First-principles data

Task: estimate the PBEsol result for monoclinic LuNbO4 (space group #4).
Answer: mean distance from the Lu site to its 6 nearest neighbours 2.227 Å